First-principles data

With DD-r2SCAN, we obtain for Pd on Hf's site in monoclinic HfO2 (P21/c) (net spin 1 μB at charge -3 and 0 μB at charge -4) (remark: it has rearranged away from the named sites; a lower electronic state was found; one vibration describes it poorly; such barriers missed their lab check, and real ones can be far lower) a classical capture barrier from the configuration-coordinate curves (electron capture at charge -3) of 0.49 eV and a Marcus capture barrier (electron capture at charge -3) of 0.09 eV. With DD-r2SCAN, we obtain for substitutional Rh on the Zr site in monoclinic zirconia (net spin moment: 2 μB for charge +1, 1 μB for charge 0) (remark: the host also self-traps holes; such barriers missed their lab check, and real ones can be far lower) a classical capture barrier from the configuration-coordinate curves (hole capture at charge 0) of 0.16 eV and a Marcus capture barrier (hole capture at charge 0) of 0.07 eV. Calculations on substitutional W on the In site in IGZO (InGaZnO4) (P2/m) (ordered-cation cell, In site, coordination number 6 (O), d_avg = 2.19 Å, M = 1 μB (q = +2), M = 2 μB (q = +1)) with HISS (remark: from an extrapolated curve; such barriers missed their lab check, and real ones can be far lower) yield a classical capture barrier from the configuration-coordinate curves (hole capture at charge +1) of 1.19 eV. With hybrid DFT (HSE06), we obtain for interstitial N in beta-silicon nitride (overall spin moment 1 μB when the defect charge is 0, 0 μB when it is -1, metastable arrangement when it is 0) (remark: from an extrapolated curve; such barriers missed their lab check, and real ones can be far lower) a classical capture barrier from the configuration-coordinate curves (hole capture at charge -1) of 0.03 eV. With hybrid DFT (HSE06), we obtain for a pair made of a C substitutional and the H interstitial in diamond-cubic germanium (overall spin moment 1 μB when the defect charge is 0, 0 μB when it is -1, metastable arrangement when it is -1) (remark: from an extrapolated curve; such barriers missed their lab check, and real ones can be far lower) a classical capture barrier from the configuration-coordinate curves (hole capture at charge -1) of 0.09 eV. Calculations on substitutional Ga on the In site in bixbyite indium oxide (Ia-3) (6-fold O-coordinated In site, mean distance 2.18 Å, total magnetic moment 1 μB for q = +1 and 0 μB for q = 0) with hybrid DFT (HSE06) (remark: such barriers missed their lab check, and real ones can be far lower) yield a classical capture barrier from the configuration-coordinate curves (electron capture at charge +1) of 0.23 eV. Calculations on substitutional Pt on the Ga site in β-gallium oxide (6-fold O-coordinated Ga site, mean distance 2.00 Å, total magnetic moment 0 μB for q = +1 and 1 μB for q = 0) with hybrid DFT (HSE06) (remark: the host also self-traps holes; such barriers missed their lab check, and real ones can be far lower) yield a classical capture barrier from the configuration-coordinate curves (hole capture at charge 0) of 0.71 eV. With DFT (r2SCAN), we obtain for substitutional Fe on the Ga site in wurtzite gallium nitride (P6_3mc) (net spin moment: 5 μB for charge 0, 4 μB for charge -1) (remark: one charge would lose its carrier to a band; this level is far from its measurements; such barriers missed their lab check, and real ones can be far lower) a classical capture barrier from the configuration-coordinate curves (electron capture at charge 0) of 0.18 eV, a Marcus capture barrier (electron capture at charge 0) of 0.18 eV, a classical capture barrier from the configuration-coordinate curves (hole capture at charge -1) of 2.25 eV and a Marcus capture barrier (hole capture at charge -1) of 2.30 eV. Calculations on interstitial W in 4H-SiC (P63mc) (net spin 1 μB at charge +1 and 0 μB at charge 0) with hybrid DFT (HSE06) (remark: such barriers missed their lab check, and real ones can be far lower) yield a classical capture barrier from the configuration-coordinate curves (electron capture at charge +1) of 0.59 eV, a Marcus capture barrier (electron capture at charge +1) of 0.34 eV and a Marcus capture barrier (hole capture at charge 0) of 1.42 eV. With HISS, we obtain for substitutional Y on the La site in hexagonal lanthanum oxide (net spin moment: 1 μB for charge +1, 0 μB for charge 0) (remark: the host also self-traps holes; such barriers missed their lab check, and real ones can be far lower) a classical capture barrier from the configuration-coordinate curves (hole capture at charge 0) of 0.01 eV and a Marcus capture barrier (hole capture at charge 0) of 0.01 eV. Calculations on substitutional P on the O site in α-quartz silica (net spin moment: 1 μB for charge 0, 0 μB for charge -1) with HISS (remark: such barriers missed their lab check, and real ones can be far lower) yield a classical capture barrier from the configuration-coordinate curves (electron capture at charge 0) of 1.27 eV and a Marcus capture barrier (electron capture at charge 0) of 1.20 eV. Calculations on Al on Si's site next to Au on Si's site in diamond cubic Si (Fd-3m) (net spin 1 μB at charge -1 and 0 μB at charge -2) with hybrid DFT (HSE06) (remark: from an extrapolated curve; such barriers missed their lab check, and real ones can be far lower) yield a classical capture barrier from the configuration-coordinate curves (hole capture at charge -2) of 1.55 eV. Calculations on antisite Ga on the As sublattice in CuAu-type GaInAs2 (net spin moment: 0 μB for charge 0, 1 μB for charge -1) with DD-r2SCAN (remark: from an extrapolated curve; such barriers missed their lab check, and real ones can be far lower) yield a classical capture barrier from the configuration-coordinate curves (hole capture at charge -1) of 0.23 eV. Calculations on the Au interstitial in α-alumina (R-3c) (overall spin moment 0 μB when the defect charge is +3, 1 μB when it is +2, metastable arrangement when it is +2) with HISS (remark: the same atoms are lower as another defect; one vibration describes it poorly; such barriers missed their lab check, and real ones can be far lower) yield a classical capture barrier from the configuration-coordinate curves (hole capture at charge +2) of 0.77 eV. With hybrid DFT (HSE06), we obtain for interstitial Mn in zinc-blende SiGe (F-43m) (an ordered alloy, net spin 5 μB at charge +2 and 4 μB at charge +1) (remark: the carrier changes its orbital on the way; from an extrapolated curve; such barriers missed their lab check, and real ones can be far lower) a classical capture barrier from the configuration-coordinate curves (electron capture at charge +2) of 0.95 eV. Calculations on substitutional Ni on the Al site in w-aluminum nitride (net spin moment: 2 μB for charge -1, 1 μB for charge -2) with DD-r2SCAN (remark: such barriers missed their lab check, and real ones can be far lower) yield a classical capture barrier from the configuration-coordinate curves (electron capture at charge -1) of 0.06 eV and a Marcus capture barrier (electron capture at charge -1) of 0.05 eV. With DD-r2SCAN, we obtain for substitutional Co on the Hf site in HZO (HfZrO4) (Pc) (net spin moment: 4 μB for charge -1, 3 μB for charge -2) (remark: a real capture probably passes through an excited state; from an extrapolated curve; such barriers missed their lab check, and real ones can be far lower) a classical capture barrier from the configuration-coordinate curves (electron capture at charge -1) of 1.82 eV.